DFT results

## columbite-type ZnV2O6, oxygen vacancy (Vac_O), defect on 8d at 0.08, 0.12, 0.6, under the growth conditions where it forms most easily
r2SCAN with HSE06 band edges results
remark: further charges may be stable
formation energy (charge +2, Fermi level at VBM): -3.41 eV
formation energy (charge +1, Fermi level at VBM): -0.73 eV

## Cu2ScGaO4 (space group #164), scandium antisite on the gallium site (Sc_Ga), at the chemical potential limit most favorable to the defect
r2SCAN with HSE06 band edges results
formation energy (charge 0, Fermi level at VBM): 0.01 eV

## AgBi2Se3Cl (space group #11), bismuth-site vanadium, 2e site at (0.53, 0.25, 0.34), most favorable growth conditions for the defect
r2SCAN+rVV10 with HSE06 band edges results
formation energy (charge +2, Fermi level at VBM): 0.63 eV
formation energy (charge +1, Fermi level at VBM): 0.81 eV
formation energy (charge 0, Fermi level at VBM): 1.29 eV
formation energy (charge -1, Fermi level at VBM): 2.00 eV

## TlDySe2 (space group R-3m), Zr on Dy's site, in the growth that favours it most
r2SCAN+rVV10 with HSE06 band edges results
formation energy (charge +1, Fermi level at VBM): -0.41 eV
formation energy (charge 0, Fermi level at VBM): 0.58 eV
formation energy (charge -1, Fermi level at VBM): 1.98 eV
formation energy (charge -2, Fermi level at VBM): 3.90 eV
formation energy (charge -3, Fermi level at VBM): 6.34 eV